Relaxed structures from a DFT study of interstitial Ag at the Te core of the 30° Shockley partial in CdTe (F-43m)

They can include metastable forms and reference structures, such as a clean host or a free molecule. Learned potentials proposed many of the starting structures, and made any amorphous part.

The defect in the dipole's cell (AgCd288Te288), relaxed in r2SCAN:
577
Lattice="24.8616 -22.7179 1.0841 23.4425 22.7179 -1.3517 0 0 18.5481" pbc="T T T"
Cd 33.177 11.869 -0.659
Cd 17.093 11.761 -0.556
Te 17.128 14.619 -0.552
Te 27.883 7.088 -0.456
Cd 22.486 7.998 -0.452
Cd 30.539 8.061 -0.528
Te 22.476 10.841 -0.49
Te 30.517 10.889 -0.548
Cd 25.152 11.798 -0.488
Te 25.175 14.638 -0.461
Cd 19.819 15.553 -0.472
Cd 27.849 15.609 -0.5
Cd 27.956 4.256 -0.361
Te 19.885 18.403 -0.388
Te 27.9 18.445 -0.413
Cd 22.577 19.369 -0.368
Te 30.879 -0.506 -0.131
Cd 17.53 0.442 -0.084
Cd 25.524 0.468 -0.137
Cd 33.492 0.517 -0.128
Cd 23.031 -3.317 0.07
Cd 31.107 -3.345 0.107
Te 20.369 -4.261 0.151
Te 36.625 -4.208 0.204
Cd 36.604 -7.09 0.319
Te 17.777 -8.05 0.37
Cd 15.073 -3.36 0.37
Cd 12.417 -7.111 0.625
Cd 39.335 -3.386 0.607
Te 9.735 -8.029 0.741
Te 12.414 -4.292 0.735
Cd 7.132 -3.29 0.867
Te 39.595 -0.508 0.909
Te 47.591 -0.504 0.856
Cd 44.942 0.462 0.918
Te 7.235 -0.452 1.005
Cd 12.588 0.499 0.993
Cd 4.588 0.504 1.095
Te 4.856 3.335 1.32
Cd 7.561 4.274 1.341
Cd 39.952 4.374 1.325
Te 7.643 7.119 1.432
Te 39.927 7.178 1.412
Te 13.011 3.282 1.461
Cd 10.347 8.018 1.542
Cd 37.235 0.758 1.564
Te 37.25 3.515 1.636
Cd 34.534 8.129 1.63
Te 34.53 10.941 1.649
Cd 13.071 11.794 1.634
Cd 15.756 4.114 1.748
Te 15.738 6.989 1.718
Te 31.897 7.117 1.787
Cd 18.418 7.953 1.814
Te 18.435 10.811 1.768
Te 26.502 10.862 1.829
Cd 21.116 11.762 1.826
Cd 29.17 11.831 1.775
Te 21.154 14.611 1.846
Te 29.183 14.663 1.811
Te 21.259 3.287 1.926
Cd 31.935 4.295 1.868
Te 23.853 7.072 1.872
Cd 26.522 8.026 1.86
Cd 23.835 15.573 1.861
Te 23.897 18.416 1.945
Cd 26.578 19.395 1.915
Te 29.308 3.294 1.964
Cd 23.929 4.234 1.965
Te 26.879 -0.492 2.188
Te 34.872 -0.501 2.203
Cd 21.516 0.463 2.181
Cd 29.527 0.469 2.172
Ag 14.939 -0.713 2.292
Te 18.862 -0.497 2.258
Cd 24.394 -18.448 2.443
Te 24.389 -4.261 2.392
Te 32.497 -4.261 2.44
Cd 27.059 -3.326 2.375
Te 21.713 -19.427 2.517
Te 24.47 -15.612 2.531
Cd 27.154 -14.656 2.498
Te 27.177 -11.815 2.525
Cd 29.862 -10.88 2.535
Te 29.853 -8.033 2.494
Cd 24.462 -7.096 2.491
Cd 32.54 -7.121 2.546
Cd 35.19 -3.37 2.487
Cd 19.024 -3.33 2.475
Cd 19.176 -14.631 2.628
Te 35.239 -11.842 2.611
Cd 21.827 -10.865 2.576
Te 21.79 -8.036 2.558
Te 19.152 -11.812 2.678
Te 37.949 -8.054 2.652
Cd 16.435 -7.132 2.7
Te 16.383 -4.312 2.7
Cd 40.648 -7.159 2.848
Cd 13.772 -10.863 2.858
Te 13.757 -8.048 2.929
Te 40.703 -4.294 2.924
Cd 43.415 -3.373 3.016
Cd 8.411 -7.077 3.074
Cd 11.134 -3.291 3.085
Te 8.452 -4.252 3.166
Te 43.595 -0.523 3.226
Cd 40.982 0.509 3.235
Te 11.232 -0.463 3.29
Cd 8.588 0.499 3.322
Te 3.264 -0.48 3.401
Cd 0.613 0.478 3.453
Te 41.182 3.314 3.627
Te 8.913 3.324 3.652
Cd 38.587 8.112 3.745
Cd 11.651 4.189 3.803
Te 11.689 7.049 3.86
Te 35.899 7.214 3.939
Cd 35.855 4.417 3.968
Cd 14.392 7.949 4.031
Te 14.406 10.818 3.962
Cd 33.173 11.859 3.978
Te 17.188 3.247 4.117
Te 19.804 7.052 4.143
Cd 30.538 8.057 4.108
Te 22.474 10.839 4.147
Te 30.513 10.883 4.088
Cd 17.09 11.756 4.082
Cd 25.15 11.796 4.149
Te 17.126 14.615 4.085
Cd 27.847 15.605 4.137
Te 33.284 3.321 4.194
Cd 19.866 4.209 4.228
Te 27.881 7.085 4.179
Cd 22.484 7.996 4.186
Te 25.172 14.635 4.176
Cd 19.817 15.55 4.165
Te 19.883 18.4 4.249
Te 27.898 18.439 4.221
Te 25.3 3.295 4.293
Cd 27.954 4.254 4.274
Cd 22.575 19.366 4.27
Te 22.878 -0.487 4.504
Te 30.878 -0.505 4.505
Cd 25.53 0.468 4.493
Cd 33.491 0.516 4.51
Cd 17.599 0.471 4.626
Cd 28.396 -18.439 4.733
Te 28.425 -4.262 4.704
Cd 23.036 -3.317 4.707
Cd 31.104 -3.343 4.742
Te 25.706 -19.407 4.756
Cd 20.425 -18.443 4.843
Te 28.484 -15.598 4.814
Cd 31.178 -14.662 4.842
Cd 25.833 -10.874 4.843
Te 25.81 -8.036 4.812
Cd 28.488 -7.104 4.805
Te 20.379 -4.271 4.79
Te 36.624 -4.212 4.84
Te 20.471 -15.615 4.939
Cd 23.15 -14.654 4.854
Te 23.154 -11.82 4.892
Te 31.211 -11.813 4.856
Cd 33.909 -10.904 4.935
Te 33.916 -8.039 4.873
Cd 20.442 -7.099 4.881
Te 15.033 -0.656 4.931
Cd 17.808 -10.886 5.006
Te 17.782 -8.068 5.011
Cd 36.602 -7.095 4.955
Cd 15.085 -3.454 5.112
Te 15.121 -11.793 5.165
Cd 39.334 -3.389 5.244
Cd 12.409 -7.12 5.268
Te 9.728 -8.041 5.383
Te 12.399 -4.31 5.383
Cd 7.133 -3.301 5.502
Te 39.595 -0.51 5.546
Te 47.586 -0.506 5.497
Te 7.238 -0.466 5.62
Cd 44.939 0.46 5.556
Cd 4.599 0.505 5.722
Cd 12.5 0.392 5.764
Te 4.874 3.333 5.958
Cd 7.593 4.256 5.993
Cd 39.951 4.374 5.962
Te 13.029 3.214 6.106
Te 7.655 7.104 6.072
Te 39.927 7.177 6.05
Cd 37.236 0.758 6.2
Cd 10.376 7.964 6.21
Te 37.25 3.514 6.274
Cd 34.533 8.126 6.268
Te 34.528 10.937 6.288
Cd 13.065 11.789 6.268
Cd 15.757 4.087 6.421
Te 15.738 6.971 6.358
Te 31.895 7.116 6.424
Te 18.435 10.807 6.405
Cd 29.17 11.828 6.413
Te 29.179 14.658 6.448
Cd 31.935 4.294 6.505
Te 23.858 7.077 6.508
Cd 18.411 7.949 6.455
Cd 26.527 8.027 6.497
Te 26.502 10.862 6.466
Cd 21.115 11.76 6.464
Te 21.154 14.61 6.483
Cd 23.835 15.573 6.498
Te 21.268 3.292 6.562
Te 29.307 3.295 6.6
Cd 23.934 4.241 6.6
Te 23.9 18.416 6.581
Cd 26.583 19.395 6.55
Te 26.876 -0.489 6.826
Te 34.873 -0.502 6.839
Cd 21.573 0.472 6.831
Cd 29.525 0.47 6.809
Te 18.946 -0.497 6.929
Te 24.39 -4.259 7.032
Cd 27.058 -3.322 7.013
Cd 24.391 -18.448 7.08
Cd 27.15 -14.655 7.133
Te 29.851 -8.031 7.128
Cd 24.46 -7.093 7.128
Te 32.496 -4.259 7.074
Cd 35.19 -3.371 7.123
Cd 19.029 -3.324 7.107
Te 21.711 -19.429 7.153
Te 24.467 -15.612 7.166
Te 27.174 -11.814 7.16
Cd 21.825 -10.863 7.215
Cd 29.858 -10.878 7.168
Te 21.788 -8.035 7.2
Cd 32.538 -7.118 7.177
Cd 19.175 -14.631 7.267
Te 35.246 -11.882 7.255
Te 19.15 -11.814 7.321
Te 37.947 -8.059 7.288
Cd 16.448 -7.176 7.357
Te 16.431 -4.375 7.396
Cd 13.768 -10.863 7.498
Cd 40.645 -7.162 7.484
Te 13.756 -8.052 7.572
Te 40.701 -4.296 7.561
Cd 8.405 -7.082 7.714
Cd 43.413 -3.374 7.653
Cd 11.093 -3.211 7.69
Te 8.439 -4.263 7.805
Te 43.593 -0.524 7.864
Cd 8.651 0.433 7.919
Cd 40.98 0.508 7.872
Te 3.271 -0.479 8.031
Te 11.256 -0.465 8.084
Cd 0.619 0.476 8.087
Te 8.928 3.285 8.299
Te 41.181 3.313 8.265
Cd 38.586 8.112 8.383
Cd 11.697 4.038 8.476
Te 11.709 6.949 8.518
Cd 35.855 4.417 8.606
Te 35.899 7.214 8.577
Te 14.402 10.814 8.595
Cd 33.177 11.868 8.616
Cd 14.378 7.945 8.657
Cd 30.541 8.061 8.746
Te 30.518 10.887 8.726
Cd 17.087 11.754 8.716
Te 17.125 14.614 8.72
Te 17.199 3.216 8.765
Te 33.284 3.322 8.831
Te 19.811 7.049 8.776
Te 27.885 7.089 8.817
Cd 22.487 7.997 8.821
Te 22.478 10.841 8.784
Cd 25.153 11.798 8.786
Te 25.175 14.638 8.813
Cd 19.816 15.551 8.801
Cd 27.849 15.61 8.773
Te 25.304 3.299 8.93
Cd 19.854 4.2 8.859
Cd 27.958 4.258 8.912
Te 19.884 18.401 8.885
Te 27.901 18.444 8.86
Cd 22.576 19.367 8.905
Te 14.881 -0.589 9.001
Te 30.878 -0.503 9.142
Cd 25.546 0.473 9.143
Cd 33.492 0.516 9.146
Te 22.899 -0.485 9.164
Cd 17.461 0.364 9.22
Te 28.427 -4.261 9.34
Te 25.707 -19.408 9.39
Cd 28.397 -18.442 9.36
Te 28.482 -15.599 9.446
Te 25.811 -8.035 9.448
Cd 28.489 -7.103 9.441
Te 20.385 -4.264 9.436
Cd 23.041 -3.317 9.351
Cd 31.105 -3.342 9.378
Cd 20.424 -18.446 9.48
Cd 23.149 -14.655 9.491
Cd 31.174 -14.659 9.464
Te 23.156 -11.821 9.528
Te 31.209 -11.81 9.487
Cd 25.833 -10.874 9.479
Te 33.914 -8.033 9.503
Cd 20.444 -7.089 9.524
Te 36.624 -4.211 9.476
Te 20.471 -15.618 9.576
Cd 33.906 -10.895 9.552
Cd 36.603 -7.094 9.59
Cd 17.812 -10.894 9.657
Te 17.793 -8.079 9.676
Cd 15.06 -3.27 9.684
Te 15.122 -11.793 9.803
Cd 12.416 -7.077 9.901
Cd 39.334 -3.389 9.881
Te 9.74 -8.033 10.018
Te 12.402 -4.276 9.99
Cd 7.135 -3.284 10.133
Te 47.589 -0.505 10.131
Te 39.594 -0.51 10.184
Te 7.24 -0.45 10.247
Cd 44.941 0.46 10.192
Cd 4.6 0.504 10.355
Te 4.868 3.335 10.591
Cd 7.581 4.27 10.59
Cd 39.951 4.373 10.6
Te 7.649 7.117 10.697
Te 39.927 7.176 10.688
Cd 37.236 0.757 10.839
Te 13.117 3.177 10.844
Cd 10.364 7.996 10.786
Te 37.25 3.514 10.912
Cd 34.536 8.132 10.905
Te 34.532 10.944 10.925
Cd 13.069 11.792 10.902
Cd 15.776 4.174 11.023
Te 15.762 7.035 10.992
Te 18.445 10.83 11.041
Cd 29.173 11.834 11.049
Cd 31.937 4.298 11.143
Te 23.859 7.077 11.146
Te 31.898 7.12 11.062
Cd 18.444 7.976 11.084
Cd 26.527 8.03 11.134
Te 26.505 10.866 11.103
Cd 21.127 11.774 11.099
Te 21.159 14.621 11.12
Te 29.184 14.665 11.084
Cd 23.84 15.579 11.134
Te 21.267 3.297 11.197
Te 29.31 3.297 11.238
Cd 23.934 4.239 11.236
Te 23.901 18.421 11.218
Cd 26.582 19.4 11.185
Cd 13.6 0.316 11.267
Te 18.888 -0.494 11.535
Te 26.888 -0.489 11.471
Te 34.872 -0.501 11.477
Cd 21.525 0.474 11.453
Cd 29.535 0.473 11.45
Cd 24.392 -18.448 11.714
Te 24.398 -4.261 11.673
Te 32.497 -4.258 11.71
Cd 19.026 -3.316 11.748
Cd 27.066 -3.323 11.652
Te 21.712 -19.429 11.79
Te 24.468 -15.612 11.803
Cd 27.151 -14.655 11.766
Te 27.175 -11.814 11.796
Cd 29.859 -10.877 11.801
Te 21.797 -8.038 11.836
Te 29.852 -8.03 11.764
Cd 24.467 -7.095 11.768
Cd 32.538 -7.116 11.811
Cd 35.19 -3.37 11.759
Cd 19.178 -14.639 11.908
Te 35.244 -11.858 11.875
Cd 21.83 -10.866 11.853
Te 37.949 -8.055 11.924
Te 19.158 -11.822 11.965
Cd 16.429 -7.112 11.977
Te 16.391 -4.299 11.962
Cd 13.772 -10.854 12.132
Cd 40.647 -7.159 12.12
Te 13.756 -8.039 12.201
Te 40.703 -4.294 12.198
Cd 8.41 -7.075 12.341
Cd 43.416 -3.373 12.29
Cd 11.121 -3.274 12.33
Te 8.444 -4.251 12.438
Te 43.596 -0.523 12.501
Cd 40.983 0.508 12.509
Cd 8.567 0.559 12.54
Te 11.182 -0.459 12.591
Te 3.27 -0.475 12.666
Cd 0.618 0.478 12.724
Te 41.183 3.313 12.902
Te 8.937 3.363 12.919
Cd 38.588 8.115 13.019
Cd 11.699 4.213 13.059
Te 11.695 7.069 13.131
Cd 35.856 4.42 13.243
Te 35.9 7.217 13.214
Te 14.409 10.835 13.236
Cd 14.396 7.967 13.299
Cd 33.179 11.874 13.251
Te 17.214 3.283 13.389
Te 19.819 7.069 13.417
Cd 30.541 8.064 13.383
Te 22.482 10.85 13.421
Te 30.52 10.892 13.363
Cd 17.096 11.765 13.355
Cd 25.158 11.805 13.423
Te 17.129 14.623 13.359
Te 25.179 14.644 13.45
Cd 19.821 15.555 13.44
Cd 27.853 15.616 13.408
Te 33.285 3.323 13.469
Cd 19.888 4.227 13.502
Cd 27.957 4.259 13.549
Te 27.885 7.09 13.454
Cd 22.497 8.008 13.46
Te 19.886 18.405 13.523
Te 27.904 18.452 13.496
Cd 22.579 19.369 13.544
Te 25.303 3.298 13.567
Te 14.926 -0.506 13.787
Te 22.882 -0.485 13.78
Te 30.881 -0.503 13.784
Cd 17.548 0.484 13.842
Cd 25.532 0.472 13.772
Cd 33.495 0.518 13.786
Te 25.704 -19.407 14.026
Cd 28.393 -18.437 13.991
Te 28.429 -4.261 13.981
Cd 23.041 -3.314 13.983
Cd 31.108 -3.342 14.017
Cd 20.427 -18.447 14.119
Te 28.482 -15.596 14.081
Cd 23.152 -14.655 14.129
Cd 31.174 -14.654 14.095
Te 31.209 -11.806 14.122
Cd 25.837 -10.875 14.117
Te 25.815 -8.037 14.088
Te 33.915 -8.028 14.138
Cd 28.493 -7.104 14.08
Te 20.384 -4.27 14.064
Te 36.625 -4.209 14.113
Te 20.474 -15.619 14.218
Te 23.159 -11.821 14.168
Cd 33.905 -10.89 14.182
Cd 20.447 -7.096 14.155
Cd 36.604 -7.092 14.226
Cd 17.808 -10.878 14.283
Te 17.784 -8.059 14.283
Cd 15.042 -3.284 14.262
Te 15.123 -11.789 14.438
Cd 12.421 -7.09 14.534
Cd 39.335 -3.388 14.517
Te 12.405 -4.273 14.643
Te 9.74 -8.024 14.653
Cd 7.136 -3.276 14.761
Te 39.596 -0.509 14.82
Te 47.592 -0.504 14.77
Cd 44.943 0.46 14.83
Te 7.253 -0.436 14.875
Cd 12.527 0.424 15.003
Cd 4.601 0.505 14.988
Te 4.861 3.337 15.224
Cd 7.565 4.283 15.225
Cd 39.953 4.375 15.236
Te 7.643 7.128 15.336
Te 39.929 7.179 15.324
Te 13.011 3.241 15.409
Cd 10.347 8.028 15.434
Cd 37.238 0.76 15.476
Te 37.252 3.517 15.548
Cd 34.535 8.133 15.541
Cd 13.07 11.802 15.542
Te 15.737 6.986 15.631
Te 34.531 10.945 15.561
Cd 15.744 4.105 15.661
Te 31.897 7.12 15.699
Cd 18.415 7.955 15.723
Te 18.437 10.813 15.679
Te 26.505 10.866 15.741
Cd 21.119 11.765 15.737
Cd 29.173 11.833 15.686
Te 29.181 14.665 15.721
Te 21.272 3.295 15.84
Cd 31.935 4.297 15.779
Te 23.86 7.078 15.785
Cd 26.529 8.03 15.772
Te 21.157 14.614 15.758
Cd 23.838 15.576 15.772
Cd 26.584 19.4 15.824
Te 29.307 3.296 15.875
Cd 23.939 4.241 15.876
Te 23.903 18.419 15.856
Te 26.875 -0.49 16.105
Te 34.876 -0.5 16.115
Cd 21.541 0.471 16.084
Cd 29.525 0.47 16.086
Te 18.9 -0.494 16.152
Te 24.391 -4.259 16.308
Te 32.499 -4.258 16.349
Cd 27.061 -3.323 16.289
Te 21.713 -19.43 16.429
Cd 24.393 -18.448 16.352
Te 24.471 -15.613 16.441
Cd 27.153 -14.655 16.404
Te 27.179 -11.815 16.435
Cd 29.863 -10.879 16.44
Te 29.855 -8.032 16.403
Cd 24.464 -7.094 16.404
Cd 32.541 -7.117 16.449
Cd 35.193 -3.369 16.397
Cd 19.024 -3.323 16.369
Cd 19.177 -14.628 16.542
Te 35.239 -11.832 16.516
Cd 21.829 -10.864 16.49
Te 21.792 -8.035 16.474
Te 19.153 -11.81 16.595
Te 37.949 -8.047 16.562
Cd 16.436 -7.118 16.598
Te 16.384 -4.303 16.561
Cd 13.772 -10.856 16.767
Te 13.76 -8.04 16.836
Cd 40.649 -7.155 16.759
Te 40.703 -4.291 16.835
Cd 43.416 -3.372 16.927
Cd 8.406 -7.078 16.979
Cd 11.109 -3.308 16.989
Te 8.429 -4.251 17.075
Te 43.595 -0.522 17.138
Cd 40.982 0.51 17.145
Cd 8.512 0.537 17.222
Te 3.28 -0.474 17.305
Te 11.131 -0.477 17.261
Cd 0.625 0.477 17.361
Te 41.183 3.315 17.539
Te 8.895 3.348 17.559
Cd 11.631 4.227 17.68
Cd 38.588 8.115 17.655
Te 11.681 7.079 17.765
Te 35.9 7.217 17.849
Cd 35.855 4.42 17.879
Cd 14.391 7.961 17.933
Te 14.407 10.828 17.872
Te 17.196 3.246 18.023
Te 33.285 3.323 18.105
Cd 19.87 4.212 18.136
Te 19.806 7.055 18.052
Te 14.935 -0.617 18.184
Te 25.301 3.295 18.207
Te 22.87 -0.486 18.424
Cd 28.394 -18.437 18.633
Te 28.428 -4.263 18.616
Te 25.706 -19.407 18.665
Te 28.482 -15.597 18.722
Cd 31.172 -14.655 18.743
Te 25.814 -8.037 18.724
Cd 28.493 -7.106 18.717
Cd 20.427 -18.444 18.755
Cd 23.153 -14.655 18.766
Te 23.159 -11.822 18.803
Te 31.21 -11.807 18.764
Cd 25.838 -10.876 18.754
Cd 33.902 -10.884 18.832
Te 33.915 -8.024 18.78
Cd 20.441 -7.091 18.792
Te 20.474 -15.616 18.85
Cd 17.806 -10.871 18.918
Te 15.123 -11.789 19.073
